Calculated properties

compound, symmetry, system, method, remark, result
D019 InTi3, -, -, HISS, "doubtful: the average over energy may be far from the value at the Fermi level itself, and can even change the other way", density of states within about 0.4 eV of the Fermi level 0.674 states/eV per atom
Ca2Cu, Pnma, -, BEEF-vdW, -, density of states within about 0.4 eV of the Fermi level 0.798 states/eV per atom
Ca2P4SnZr, P2/m, -, hybrid DFT (HSE06), -, density of states within about 0.4 eV of the Fermi level 0.157 states/eV per atom
TaRhCu4, F-43m, "Fe substituting for Rh, 1 in 4", r2SCAN+rVV10, -, density of states within about 0.4 eV of the Fermi level 0.499 states/eV per atom; spin polarisation near the Fermi level -16.01 %; net spin moment of the cell 1.142 μB; largest spin moment on one atom 2.653 μB
B2 iron monosilicide, -, "indium dopant on a silicon site, 1/16 substitution", r2SCAN+SOC, "doubtful: the average over energy may be far from the value at the Fermi level itself, and can even change the other way", density of states within about 0.4 eV of the Fermi level 0.194 states/eV per atom
AlCoV2, I4/mmm, "neutral vanadium-site vacancy (next to 5 Al, 4 Co and 5 V), 32-atom supercell", EV93, -, density of states within about 0.4 eV of the Fermi level 0.879 states/eV per atom; spin polarisation near the Fermi level 3.25 %; largest spin moment on one atom 0.578 μB
Fe5Al8, I-43m, "Zn substituting for Fe (13-fold site), 1 in 10", hybrid DFT (HSE06), -, density of states within about 0.4 eV of the Fermi level 0.281 states/eV per atom; spin polarisation near the Fermi level -1.13 %; net spin moment of the cell 20.8 μB; largest spin moment on one atom 2.880 μB
N3Ta2W, P3, "neutral nitrogen-site vacancy, 36-atom supercell", r2SCAN+SOC, -, density of states within about 0.4 eV of the Fermi level 0.318 states/eV per atom
AuCuLi8, I41/a, -, WC, -, density of states within about 0.4 eV of the Fermi level 0.367 states/eV per atom
Ag5Ca2Zn2, P4/mmm, "gold dopant on a zinc site, 1/8 substitution", WC, -, density of states within about 0.4 eV of the Fermi level 0.381 states/eV per atom
Au3CuIn2Sn3, P3m1, "magnesium dopant on an indium site (4-fold site), 1/8 substitution", DFT (PBEsol), -, density of states within about 0.4 eV of the Fermi level 0.351 states/eV per atom
C3GeSi, Cm, "neutral antisite germanium on the silicon sublattice, 50-atom supercell", HISS, -, density of states within about 0.4 eV of the Fermi level 0.055 states/eV per atom
CaLa3Pt8, Cm, "K substituting for La (next to 1 Ca, 3 La and 12 Pt), 1 in 9", hybrid DFT (HSE06), -, density of states within about 0.4 eV of the Fermi level 0.462 states/eV per atom
IrNi9Pt2, P4/mmm, -, DFT (r2SCAN), -, density of states within about 0.4 eV of the Fermi level 1.131 states/eV per atom; spin polarisation near the Fermi level -64.03 %; largest spin moment on one atom 0.923 μB
Ti2GaC MAX phase, P63/mmc, "Mn substituting for Ga, 1 in 8", DFT (PBEsol), -, density of states within about 0.4 eV of the Fermi level 0.486 states/eV per atom; spin polarisation near the Fermi level -1.06 %; net spin moment of the cell 3.759 μB; largest spin moment on one atom 3.567 μB
Sc2RuAgC, P4/mmm, -, HSEsol, -, density of states within about 0.4 eV of the Fermi level 0.429 states/eV per atom
LiDySe2, R-3m, -, hybrid DFT (HSE06), -, density of states within about 0.4 eV of the Fermi level 0.539 states/eV per atom; spin polarisation near the Fermi level -98.50 %; largest spin moment on one atom 4.884 μB
plutonium monobismuthide, Fm-3m, "yttrium dopant on a plutonium site, 1/16 substitution", hybrid DFT (HSE06), -, density of states within about 0.4 eV of the Fermi level 0.347 states/eV per atom; spin polarisation near the Fermi level 79.14 %; net spin moment of the cell 75.2 μB; largest spin moment on one atom 5.175 μB
BPd6Y2, Fm-3m, "neutral boron-site vacancy, 36-atom supercell", DFT (PBEsol), -, density of states within about 0.4 eV of the Fermi level 0.284 states/eV per atom
LaCu6In6, C2/m, "Sn substituting for In (site 2 of 3), 1 in 12", DFT (r2SCAN), -, density of states within about 0.4 eV of the Fermi level 0.270 states/eV per atom
Zr2In9, P-3m1, "Nb substituting for Zr, 1 in 6", vdW-DF2, -, density of states within about 0.4 eV of the Fermi level 0.450 states/eV per atom
Co2Si2Zr, I4/mmm, -, HSEsol, -, density of states within about 0.4 eV of the Fermi level 0.293 states/eV per atom
Hf5N6Nb, R32, "neutral antisite hafnium on the niobium sublattice, 48-atom supercell", rev-vdW-DF2, -, density of states within about 0.4 eV of the Fermi level 0.274 states/eV per atom
Co3NiO8, R-3m, -, rVV10, -, density of states within about 0.4 eV of the Fermi level 0.735 states/eV per atom; spin polarisation near the Fermi level -54.38 %; largest spin moment on one atom 0.704 μB